## GaInTe3 [Cc, #9]
hybrid DFT (HSE06) results
formation energy from the elements: -0.43 eV/atom

## Ga2SbP [I-42d]
r²SCANh results
formation energy from the elements: -0.37 eV/atom

## TiHf2O6 [P2_1/c, #14]
r²SCAN+rVV10 results
formation energy from the elements: -3.68 eV/atom

## Mg12Ba [I4/mmm, #139]
r²SCAN+rVV10 results
formation energy from the elements: -0.04 eV/atom

## Ge3Te4 [P2_12_12_1, #19]
r²SCAN+rVV10 results
formation energy from the elements: 0.01 eV/atom

## hexagonal zirconium(II) oxide [P-62m, #189]
DFT (r2SCAN) results
formation energy from the elements: -2.90 eV/atom

## RuSn3Ag8Te4S8 [Fmm2, #42]
r²SCAN+rVV10 results
formation energy from the elements: -0.18 eV/atom

## ZrCu2Tl2Te4 [C2/m, #12]
r²SCAN+rVV10 results
formation energy from the elements: -0.51 eV/atom

## V4Ra3O13 [C2/c, #15]
DFT (r2SCAN) results
formation energy from the elements: -2.92 eV/atom

## Hg5Br2 [C2/m, #12]
r²SCAN+rVV10 results
formation energy from the elements: -0.22 eV/atom

## B2 PdAl [Pm-3m]
DFT (r2SCAN) results
formation energy from the elements: -0.89 eV/atom
measured: PdAl (phase not stated): formation enthalpy -180 kJ/mol

## WSiO5 [C2/c]
hybrid DFT (HSE06) results
formation energy from the elements: -2.21 eV/atom

## Pt5GeP [P4/mmm, #123]
DFT (r2SCAN) results
formation energy from the elements: -0.30 eV/atom

## LaRuGa2 [Cmcm]
r²SCAN+rVV10 results
formation energy from the elements: -0.59 eV/atom

## FeNd3O6 [Cmc2_1, #36]
hybrid DFT (HSE06) results
formation energy from the elements: -3.08 eV/atom

## LiAg7P8O28 [C2, #5]
DFT (r2SCAN) results
formation energy from the elements: -1.63 eV/atom

## SnZr2Y [Cmcm, #63]
DFT (r2SCAN) results
formation energy from the elements: -0.54 eV/atom

## ZnNa3F6 [P2_1/c, #14]
r²SCAN+rVV10 results
formation energy from the elements: -2.61 eV/atom

## NiV3Zr2 [P6_3/mmc, #194]
DFT (r2SCAN) results
formation energy from the elements: -0.12 eV/atom

## Dy2PdGe [P21/m]
DFT (r2SCAN) results
formation energy from the elements: -0.99 eV/atom

## CoGa8Sn7F40 [C2]
DFT (r2SCAN) results
formation energy from the elements: -2.66 eV/atom

## CuPd2Ta [Pmmn, #59]
DFT (r2SCAN) results
formation energy from the elements: -0.32 eV/atom

## Ti3Re2Cd [P4/mmm]
DFT (r2SCAN) results
formation energy from the elements: -0.35 eV/atom

## Cs6K7 [P63/mmc]
r²SCAN+rVV10 results
formation energy from the elements: 0.00 eV/atom